First-principles data

HSE06 gives Ti<sub>2</sub>TaC [No. 194] (pressure: 5 GPa) a density of states within about 0.2 eV of the Fermi level of 0.623 states/eV per atom. HSE06 gives ScRuZn<sub>5</sub> [No. 123] (in the ScRuAl<sub>5</sub> lattice) a density of states within about 0.2 eV of the Fermi level of 0.510 states/eV per atom, an elastic constant C11 of 113.5 GPa, an elastic constant C12 of 51.62 GPa, an elastic constant C13 of 92.85 GPa, an elastic constant C33 of 87.02 GPa and an elastic constant C44 of 56.99 GPa. r²SCAN predicts that La<sub>2</sub>BiAs [No. 123] has a density of states within about 0.2 eV of the Fermi level of 0.055 states/eV per atom, a shear modulus (Hill average) of 36.10 GPa, a Young's modulus (Hill average) of 90.00 GPa, an elastic constant C11 of 104.4 GPa, an elastic constant C12 of 52.91 GPa and an elastic constant C13 of 19.64 GPa. HSE06 gives CoPdNi4 [Pm] a density of states within about 0.2 eV of the Fermi level of 0.238 states/eV per atom, a spin polarisation near the Fermi level of -12.27 % and a largest spin moment on one atom of 2.172 μB.